With HSE12, we obtain for the (010) surface plane of Nb1 O4 V1 in C2/c, no. 15 (10.0 Å thick film) an IP of 7.1 eV. Calculations on the (010) surface plane of aluminum niobate in P2<sub>1</sub>2<sub>1</sub>2, no. 18 (4.9 Å thick film) with HSE yield a surface energy γ of 1.0 J/m2. With HISS, we obtain for the (010) surface plane of Au1 Ga1 S2 in Cc, no. 9 (8.4 Å thick film) a calculated min. direct gap of 3.107 eV. With HSE, we obtain for Au<sub>Cu</sub><sup>0</sup> in Au1 Cu1 Rh1 Zn1 in F-43m, no. 216 (32-atom supercell) a mean density of states in a window of roughly ±0.4 eV centred on E<sub>F</sub> of 0.180 states/eV per atom. Calculations on a neutral Mg vacancy in MgCd3Se4 in P3m1 (32-atom cell, from the pure elements) with r²SCAN yield an E<sub>form</sub> of 5.3 eV. Calculations on Bi6 Mo1 O12 in R-3, no. 148 with HSE yield a calculated largest spacing between adjacent energy levels near the Fermi level of 2.873 eV and a calculated energy separation between the highest filled and lowest empty states of 2.873 eV. Calculations on Ga1 Ni1 Yb1 in Pnma, no. 62 with r²SCAN (remark: doubtful) yield a heat of formation of -0.6 eV atom⁻¹. With HSEsol, we obtain for B2 VRu in Pm-3m (remark: doubtful: a missing or small moment may come from starting with too little spin, or none) a mean density of states in a window of roughly ±0.4 eV centred on E<sub>F</sub> of 1.135 states/eV per atom. Calculations on Sb<sub>i</sub><sup>0</sup> in ordered Ga<sub>0.375</sub>Al<sub>0.625</sub>Sb in R3m, no. 160 (48-site supercell, all Δμ = 0 relative to the elemental phases) with r2SCAN+D3(BJ)-ATM yield an E<sub>form</sub> of 3.4 eV. With r²SCAN, we obtain for the (101) surface of Ti5Rh4Pt in P4/mmm (5.7 Å film) a vacuum work function of 4.1 eV. With HSE, we obtain for HgZnS2 in P-4m2 a calculated largest spacing between adjacent energy levels near the Fermi level of 1.538 eV and a calculated energy separation between the highest filled and lowest empty states of 1.538 eV. With DFT-LDA, we obtain for Cd<sub>Al</sub> (8-fold site) in Al3 Fe4 Mn1 in P4/mmm, no. 123 (sublattice concentration 1/12) (remark: doubtful: it includes the strain energy of another functional's geometry) a substitutional energy of 3.7 eV. With r2SCAN+D3(BJ), we obtain for Ga5 In1 Se5 Te1 in Cm, no. 8 a cell parameter a of 16.63 Å, a cell length b of 3.855 Å, a c-axis length of 12.11 Å, a calculated density of 5.160 g/cm^3, an average distance from each atom to its closest neighbor of 2.479 Å and an angle β between the conventional lattice vectors a and c of 125.2 °. With GGA-PBEsol, we obtain for the (100) surface of La2Mn2O3Se2 in I4/mmm (8.1 Å film) (remark: not the ground state) a net spin moment of 0.8 μB per atom. With GGA-PBEsol, we obtain for Ga1 S4 Se4 Ta4 in F-43m, no. 216 a mean density of states in a window of roughly ±0.4 eV centred on E<sub>F</sub> of 0.517 states/eV per atom and a largest normal-mode wavenumber at the simulation cell's Brillouin-zone center of 403.5 cm^-1. Calculations on Sc2HfN2 in R-3m with r²SCAN yield a cell parameter a of 3.215 Å and a c-axis length of 23.76 Å. Calculations on a neutral Ir vacancy (next to 12 Ir) in Ir7Pt in Fm-3m (32-atom cell) with r²SCAN yield a mean density of states in a window of roughly ±0.4 eV centred on E<sub>F</sub> of 1.062 states/eV per atom. With r²SCAN, we obtain for AgIn4 in I4/mmm a cell parameter a of 3.302 Å and a c-axis length of 21.91 Å. Calculations on As<sub>S</sub> (next to 2 Sn and 1 Zr) in ordered Zr<sub>0.5</sub>Ti<sub>0.5</sub>SnS<sub>4</sub> in P2/m, no. 10 (sublattice concentration 1/16) with HSE06+D3(BJ) yield a substitutional energy of 2.6 eV. With HSE, we obtain for Ge1 Os1 in P2<sub>1</sub>3, no. 198 a cell parameter a of 4.887 Å, a calculated density of 14.96 g/cm^3, an average distance from each atom to its closest neighbor of 2.431 Å and an average distance from Ge to its 4 nearest neighbors of 2.464 Å. With DFT-LDA, we obtain for Al1 Mo1 O8 Sr4 in Cmmm, no. 65 a mean density of states in a window of roughly ±0.4 eV centred on E<sub>F</sub> of 0.370 states/eV per atom and a spin polarisation in the vicinity of the Fermi level of 35.16 %. With GGA-PBEsol, we obtain for In<sub>Sn</sub> (next to 3 Au and 3 Cu) in Au1 Cu2 Sn3 in P6<sub>3</sub>/mmc, no. 194 (sublattice concentration 1/18) a cell parameter a of 4.176 Å, a c-axis length of 15.57 Å, a mean dopant–neighbour distance over the 6 closest atoms of 2.762 Å and an atomic volume change ΔΩ/Ω<sub>0</sub> of -0.185 %. With rMS-RPBEl, we obtain for ordered Mg<sub>0.25</sub>Hg<sub>0.25</sub>Zn<sub>0.5</sub>S in R3m, no. 160 (remark: doubtful: it includes the strain energy of another functional's geometry) a heat of formation of -0.7 eV atom⁻¹. Calculations on MgZnCdS2Se in Cc with r²SCAN yield a mean atomic volume of 23 Å^3/atom.